an interstitial Ni atom in amorphous hydrogenated silicon carbonitride, a-SiCN:H, containing 39 at.% H (charge +3, mean over cells' lowest sites) was studied in r2SCAN (remark: this method missed its lab check; the glass is a bond-switching model; charge or spin leaves the guest in some cells), where its separation of the nickel atom from its closest neighbor equals 1.77 Å.
the gas-phase reaction WF5(OEt) → WF5 + OEt was studied in ωB97M-V//PBE0-D3(BJ) (remark: not checked against measurements; unsure, as CCSD(T) disagrees), where its BDE_298 equals 362.1 kJ/mol, its G(products) − G(reactants) at 298 K and 1 bar equals 302 kJ/mol, its G(products) − G(reactants) at 500 K and 1 bar equals 260 kJ/mol and its G(products) − G(reactants) at 700 K and 1 bar equals 219 kJ/mol.
Within r2SCAN + spin-orbit coupling + Boltzmann transport with a constant relaxation time, tetragonal H2Zr (r2SCAN structure) (remark: the same calculation in r2SCAN missed its lab check on Hall coefficients for a constant mean free path) is found to have an ordinary R_H (B ∥ a, B → 0, 295 K) of -4.65 ×10⁻¹⁰ m³/C, a low-field ordinary R_H (295 K, H ∥ c) of -12.7 ×10⁻¹⁰ m³/C and an ordinary Hall coefficient R_0 in the weak-field limit at 295 K, averaged over directions (negative for electron-like carriers) of -7.33 ×10⁻¹⁰ m³/C.
A Si atom (in ClSi; bonded to Cl, and to 3 W of the surface) of the adsorbed product of the step SiH2Cl2 → SiH2Cl* + Cl* on adsorbate-free W(110) (coverage 0.88 per nm²) was studied in PBEsol ΔSCF on r2SCAN+rVV10 geometries (remark: not checked against measurements; the product may have lower forms), where its work-function-corrected Si 2p3/2 BE shift (adsorbate-free surface Φ added) relative to Si coordinated by 2 H and 2 Cl in gas-phase SiH2Cl2 equals -3.34 eV.